H2S on monoclinic ZrO2(001) after fluorination to 7.5 bridging F per square nanometre, coverage 0.93 per nm², intact by r2SCAN+rVV10 → deformation energy of the surface 0.15 eV, deformation energy of the adsorbate 0.01 eV, interaction energy of the deformed adsorbate and surface -1.03 eV, nonlocal dispersion term of the adsorption energy -0.19 eV, zero-point energy change on adsorption 0.09 eV, highest harmonic wavenumber of the adsorbate 2678 cm-1
the gas-phase reaction BMe2(OSiH3) → BMe(OSiH3) + Me by a collision-limit estimate on ωB97M-V//PBE0-D3(BJ) (remark: not checked against measurements) → log10 of an upper bound on the high-pressure rate constant in s⁻¹ (200 °C) -29.6, log10 of an upper bound on the high-pressure rate constant in s⁻¹ (300 °C) -21.2, log10 of an upper bound on the high-pressure rate constant in s⁻¹ (400 °C) -15.3
gas-phase dissociation TaCl5(thf)⁻ → TaCl4(thf)⁻ + Cl, thf: tetrahydrofuran by ωB97M-V//ωB97X-D3(BJ) (remark: not checked against measurements) → dissociation energy at 0 K 4.47 eV
rutile-phase TiO2, (100) film strained 25% of the way to the lattice of SnO2, space group Pnn2, the ideal rutile cell's axes by r2SCAN+rVV10 (remark: not checked against measurements) → lattice constant a 4.508 Å, lattice constant b 4.625 Å, lattice constant c 3.013 Å, volume per formula unit 31.41 Å³